Sb5Sc8Sn in No. 82; r2SCAN+rVV10; bulk modulus K 79 GPa
CaCo3O12V4 in No. 1; r2SCAN+U; bulk modulus K 211 GPa
DyNiSi2 in No. 63; DFT (r2SCAN); bulk modulus K 134 GPa
B16MgNi7O48Sn8 in No. 148; r2SCAN+U; bulk modulus K 173 GPa
Ca2Ge3O8 in No. 12; r2SCAN+rVV10; bulk modulus K 152 GPa
Ag2SnTe3 in Cc; DFT (r2SCAN); bulk modulus K 39 GPa
B2 OsZr; DFT-LDA; bulk modulus K 237 GPa
CaGeSr in No. 129; DFT (r2SCAN); bulk modulus K 34 GPa
AlFeGe in No. 107; DFT (r2SCAN); bulk modulus K 134 GPa
KCa(CO3)F in P-6m2; DFT (r2SCAN); bulk modulus K 60 GPa
NbHTe2 in P63/mmc; r2SCAN+rVV10; bulk modulus K 41 GPa
CuNiO4Pd in No. 74; DFT (r2SCAN); bulk modulus K 179 GPa
CaZrPt2As2 in P63/mmc; DFT (r2SCAN); bulk modulus K 109 GPa
CoSiTi in No. 189; DFT (r2SCAN); bulk modulus K 182 GPa
AsZr3 in No. 86; DFT (r2SCAN); bulk modulus K 124 GPa
Ca23PdHf4O32 in Cmmm; DFT (r2SCAN); bulk modulus K 110 GPa
O6Sr5Y in No. 12; DFT (r2SCAN); bulk modulus K 102 GPa
BaLu2Se4 in No. 62; r2SCAN+rVV10; bulk modulus K 60 GPa
S4Y2Zn in No. 62; DFT (r2SCAN); bulk modulus K 70 GPa
CuHf16O48Zn15 in No. 1; DFT (r2SCAN); bulk modulus K 192 GPa
MgN2Zr in No. 194; DFT (r2SCAN); bulk modulus K 186 GPa
Bi4MgO8 in No. 2; DFT (r2SCAN); bulk modulus K 88 GPa
AgCo8Ni23 in No. 123; DFT (r2SCAN); bulk modulus K 205 GPa
ScFe3Si2 in P6/mmm; DFT (r2SCAN); bulk modulus K 152 GPa